According to r2SCAN molecular dynamics, one impact of a neutral 15 eV Ar atom on initially bare Si(100), with buckled dimers (p(2×2)), after adding 10.2 Cl per nm² (incident along the normal, on a line that passes 1.55 Å from Cl 0.7 Å below the top and 1.81 Å from Cl 1.9 Å below the top, slab at 0 K) (remark: the total energy wasn't well conserved; one trajectory, not a mean) has a max. recoil energy (target Si atoms) of 0.88 eV and a max. recoil energy (target Cl atoms) of 3.47 eV.